| crystal | space group | functional | result |
|---|---|---|---|
| LiZr2TaC2O2 | No. 166 | r²SCAN | cell volume per atom 11 Å3/atom |
| Y2Sc2SnSiO | No. 12 | r²SCAN | mass per unit volume 4.90 g/cm3; energy relative to competing phases 11 meV atom⁻¹; E_coh per atom 5.42 eV per atom; DOS(EF) 0.44 per eV per atom |